r²SCAN+rVV10 run on clean C54-TiSi2(001), MoO2Cl2 adsorbed on a full inhibitor layer of butylphosphonic acid (bound by BuPO3H2 → PC4H10O3* + H*; 3.8 per nm²), less one molecule per cell,, slab cell with a surface area of 1.57 nm² (remark: the slab has a lower form) finished: shortest distance from the molecule's Cl to an inhibitor's H = 2.11 Å, shortest distance from the molecule's Cl to the surface's Ti = 2.47 Å, shortest distance from the molecule's Mo to an inhibitor's O = 1.98 Å, height of the precursor's Mo above the undisturbed layer's top heavy atom = -4.8 Å, net Bader charge of the adsorbed molecule = -0.44 e